[DFT (PBEsol)] CsAuMgTe2 (Cmme), +3% biaxial strain in the (010) plane, other dimensions held: strain energy = 6.608 meV atom⁻¹, average in-plane normal stress (+ tensile, − compressive) = 0.951 GPa
[PET-MAD-S 1.6 (machine-learned potential)] AgIn2AsS2 (I-4m2): softest optical mode frequency at q = 0 (negative if unstable) = 33.38 1/cm, direction-averaged lattice contribution to the thermal conductivity at 300 K = 1.059 W/(m·K), lattice contribution to the thermal conductivity normal to the c axis at 300 K = 1.379 W/(m·K), average lattice thermal conductivity of the isotopically pure crystal at 300 K = 1.060 W/(m·K)
[r2SCAN meta-GGA] orthorhombic Si7C (Pmm2), -0.8% strain applied along the [100] axis: maximum first-shell Si–neighbour separation r_max = 2.403 Å, mean ε_trans = 0.132 %
[HSE06 hybrid DFT] monoclinic Cd6S2Te3Se (Cm): computed E_g^dir = 0.964 eV
[DFT-LDA] triclinic Na2In2SiGe3O12 (P1): computed E_g^dir = 2.873 eV
[DFT (PBEsol)] cubic TiRhCo4 intermetallic (F-43m): elastic stiffness coefficient c44 = 104.7 GPa, maximum local spin moment = 1.547 Bohr magnetons, Poisson's ratio ν_H in the Hill approximation = 0.312, longitudinal sound speed in the polycrystalline material = 6.279 km s⁻¹, isotropic aggregate V_S = 3.282 km s⁻¹, Debye temperature from elastic wave velocities = 480.2 K
[HISS] tetragonal Sc2FePd intermetallic (P4/mmm) (remark: without LO-TO splitting): ω_max(Γ) = 344 1/cm
[rSCAN] tetragonal HfV2N (hafnium vanadium nitride) (P4/nmm): near-Fermi-level density of states (DOS, window half-width ≈ 0.2 eV) = 0.844 states/eV per atom